DFT results

## CsLiPtF₆ (P312)
PBEsol results
isotropic shear modulus μ (Hill approximation): 10.19 GPa
Hill-averaged Young's modulus: 26.87 GPa
elastic stiffness c11: 36.01 GPa
elastic stiffness c12: 16.53 GPa
elastic stiffness c13: 17.90 GPa

## SnPbMg₂SeTe₃ (Pm)
PBEsol results
isotropic shear modulus μ (Hill approximation): 11.02 GPa
Hill-averaged Young's modulus: 29.89 GPa
VRH Poisson's ratio: 0.356
longitudinal acoustic velocity (polycrystalline average): 3.033 km/s
transverse acoustic velocity vT in polycrystalline form: 1.434 km/s

## YNiAgZn (R3m)
SevenNet-l3i5 (machine-learned potential) results
isotropic shear modulus μ (Hill approximation): 24.15 GPa
Hill-averaged Young's modulus: 65.77 GPa
elastic stiffness c11: 129.7 GPa
elastic stiffness c12: 81.56 GPa
elastic stiffness c13: 66.07 GPa
elastic stiffness c33: 75.68 GPa

## Na₄GaI₂Cl₃ (Cm)
PET-MAD-S 1.6 (machine-learned potential) results
isotropic shear modulus μ (Hill approximation): 10.91 GPa
Hill-averaged Young's modulus: 27.72 GPa
highest Gamma-point phonon wavenumber of the calculated cell: 195.3 cm-1
mixing energy relative to Na₄GaI₅ and Na₄GaCl₅ in the C2/m structure: 26.01 meV atom⁻¹
VRH Poisson's ratio: 0.270
longitudinal acoustic velocity (polycrystalline average): 3.312 km/s

## ScSbO₄ (C2/m)
SevenNet-l3i5 (machine-learned potential) results
isotropic shear modulus μ (Hill approximation): 46.53 GPa
Hill-averaged Young's modulus: 125.3 GPa
VRH Poisson's ratio: 0.347
longitudinal acoustic velocity (polycrystalline average): 6.635 km/s
transverse acoustic velocity vT in polycrystalline form: 3.212 km/s
θD from elastic constants: 444.3 K

## WZrSi₂ (P2₁/m)
PET-OMat-S (machine-learned potential) results
isotropic shear modulus μ (Hill approximation): 83.58 GPa
Hill-averaged Young's modulus: 216.4 GPa
VRH Poisson's ratio: 0.294
longitudinal acoustic velocity (polycrystalline average): 5.749 km/s
transverse acoustic velocity vT in polycrystalline form: 3.103 km/s
θD from elastic constants: 410.6 K

## Nb₃Mo₃CuAl (R3)
MACE-MPA-0 (machine-learned potential) results
isotropic shear modulus μ (Hill approximation): 85.60 GPa
Hill-averaged Young's modulus: 222.4 GPa
elastic stiffness c11: 296.3 GPa
elastic stiffness c12: 123.1 GPa
elastic stiffness c13: 140.5 GPa
elastic stiffness c33: 260.5 GPa

## Ta₂NbC₃ (Immm)
MACE-MPA-0 (machine-learned potential) results
isotropic shear modulus μ (Hill approximation): 206.1 GPa
Hill-averaged Young's modulus: 521.0 GPa
VRH Poisson's ratio: 0.264
longitudinal acoustic velocity (polycrystalline average): 7.307 km/s
transverse acoustic velocity vT in polycrystalline form: 4.136 km/s
θD from elastic constants: 610.6 K

## La₂SeSO₆Cl₂ (Pm)
MACE-MPA-0+D3(BJ) (machine-learned potential) results
isotropic shear modulus μ (Hill approximation): 13.71 GPa
Hill-averaged Young's modulus: 36.84 GPa
highest Gamma-point phonon wavenumber of the calculated cell: 932.1 cm-1
VRH Poisson's ratio: 0.344
longitudinal acoustic velocity (polycrystalline average): 4.149 km/s
transverse acoustic velocity vT in polycrystalline form: 2.024 km/s

## NaAgCdSnO₄ (I4̄)
SevenNet-l3i5 (machine-learned potential) results
isotropic shear modulus μ (Hill approximation): 15.74 GPa
Hill-averaged Young's modulus: 43.88 GPa
elastic stiffness c11: 79.74 GPa
elastic stiffness c12: 69.99 GPa
elastic stiffness c13: 58.49 GPa
elastic stiffness c33: 86.20 GPa

## HfTiCN (I4₁md)
PET-MAD-S 1.6 (machine-learned potential) results
isotropic shear modulus μ (Hill approximation): 168.1 GPa
Hill-averaged Young's modulus: 405.1 GPa
elastic stiffness c11: 526.6 GPa
elastic stiffness c12: 85.92 GPa
elastic stiffness c13: 81.73 GPa
elastic stiffness c33: 507.6 GPa

## Cu2CdGeTeSSe2 (Cm)
PBEsol results
isotropic shear modulus μ (Hill approximation): 24.44 GPa
Hill-averaged Young's modulus: 65.17 GPa
highest Gamma-point phonon wavenumber of the calculated cell: 329.7 cm-1
mixing energy relative to Cu₂CdGeS₂Se₂ and Cu₂CdGeTe₂Se₂ in the Fmm2 structure: -0.457 meV atom⁻¹
VRH Poisson's ratio: 0.334
longitudinal acoustic velocity (polycrystalline average): 4.145 km/s